First-principles data

Task: estimate the r²SCAN+rVV10 result for the band of the bend of OH bonded to Hf and Si (mixed with the Si-O stretch of O bonded to Hf and Si; one mode per cell) at the reacting site before the step O-HfCl(OH)2* + H2O → O-Hf(OH)3* + HCl (earlier: HfCl4 binds at O-H and loses Cl as HCl, then H2O replaces the grafted group's Cl with OH, releasing HCl (twice)) on α-cristobalite SiO2(101) with 4.9 single silanols per nm² (1.6 nm² cell) (remark: not checked against measurements).
Answer: out-of-plane IR intensity per cell 4.4 km/mol